Simulation summary

r2SCAN+rVV10 predicts that Sc+P co-substituted HfO2 with the tetragonal P42/nmc structure (cation-site fractions: 9.38% Sc, 9.38% P) (stress-free, one quasi-random Hf26Sc3P3O64 cell) (remark: the tetragonal cell is distorted, and is tetragonal only on average; the cell is held, and may deform if free) has a mean Born dynamical charge of Sc of 4.01 e, a mean Born dynamical charge of Hf of 5.19 e, a mean Born dynamical charge of P of 4.07 e and a mean Born dynamical charge of O of -2.49 e.